formula, symmetry, system, functional, remark, result
Pb3BeF8, R3, -, r2SCAN+rVV10, -, net magnetic moment 0.00 μB per atom
ScCdAgI6, "P312, no. 149", -, evGW0 from PBE, -, least direct gap by evGW0 2.96 eV
stannous bromide (SnBr2), "Pnma, no. 62", -, r2SCAN+rVV10, without LO-TO splitting, highest zone-center phonon frequency 181 cm⁻¹
NbZr2Li2N4, "R-3m, no. 166", -, "a learned potential, on a structure that the potential relaxed and DFT didn't", -, "volume by a learned potential, on a structure that it relaxed and DFT didn't 10.48 Å³ per atom; formation energy by a learned potential, on a structure that it relaxed and DFT didn't -1.373 eV per atom; energy above rivals by a learned potential, on a structure that it relaxed and DFT didn't 36 meV per atom"
SrAgO2, "P4/mmm, no. 123", -, "r2SCAN+rVV10, from the optical spectrum", -, plasma energy of the free electrons 4.59 eV
AgNa2Sb, "Cmcm, no. 63", -, HSE06, -, calculated least direct gap 1.14 eV
Sr3PbSe3S, Pm-3m, -, HSE06, -, calculated least direct gap 1.75 eV; calculated band gap with spin-orbit coupling 0.59 eV; density 5.20 g/cm³; energy above competing phases 5 meV/atom
thallium pyrovanadate (Tl4V2O7), "R-3m, no. 166", -, "r2SCAN, averaged at 300 K", -, mean hole mass 0.68 mₑ
ThCr2Si2-type Ir2YSi2, -, -, PBEsol, -, logarithmic mean energy of the phonons that couple 20.2 meV; product of λ and the phonons' mean square energy 263 meV²
BiLi3BrCl5, "P1, no. 1", -, PBEsol, -, net magnetic moment 0.00 μB per atom
CuNiMnGe2, "Pmma, no. 51", -, r²SCAN, -, largest atomic moment 3.60 μB; magnetisation 0.60 T; size of the spin polarisation at Fermi level 15 %; lead of parallel spins over the best other order 5 meV per magnetic atom
KCl2F, "P-6m2, no. 187", -, HSE06, -, net magnetic moment 0.00 μB per atom
AlInSiO4, "Pnma, no. 62", -, r2SCAN+rVV10, -, density 3.84 g/cm³; cohesive energy 5.91 eV/atom
Nb12AlGe2Sb, Fm-3, -, PBEsol, -, density 8.56 g/cm³; states at Fermi level 1.60 per eV per atom
LaYAc2Sb2, P-4m2, -, r²SCAN, -, volume 35.1 Å³ per atom
Ti5Na2O11, "C2/m, no. 12", -, PBEsol, -, "electronic permittivity 5.33; lowest optical vibration at Γ 51 cm⁻¹; highest vibration at Γ, with the longitudinal shift 956 cm⁻¹; frequency of Na in step with its own copies 131 cm⁻¹"
CsPbBiS3, P21/m, -, r2SCAN+rVV10, -, formation energy -0.84 eV per atom
LiCaAg, Pnma, -, PBEsol, -, density 3.74 g/cm³; states at Fermi level 0.46 per eV per atom
Lu2PbF8, "C2/m, no. 12", -, r²SCAN, -, depth of the polar well 0.0 meV per atom; barrier to reversing the polarisation 0.0 meV per atom
CuZr2P2, "P63/mmc, no. 194", "wavelength: 633, thickness: 10", PBEsol, -, yellowness b* 0.00; chroma C* 1; share of sunlight that a flat surface absorbs 43 %; transmittance of daylight through a film 10 nm thick 25 %; width of the hyperbolic range of photon energy 0.00 eV; contrast of the reflectance between polarisations at 633 nm 3 points
DyLaOSe2, "P4/nmm, no. 129", -, r²SCAN, 4f levels left out, calculated least direct gap 0.11 eV
Li2BaPt3P3, P-6m2, -, PBEsol, -, density 9.06 g/cm³; states at Fermi level 0.45 per eV per atom
IrLu3, "Pnma, no. 62", -, r2SCAN+rVV10, -, net magnetic moment 0.00 μB per atom
Na2CdSe2, Ibam, -, HSE06, -, calculated least direct gap 2.21 eV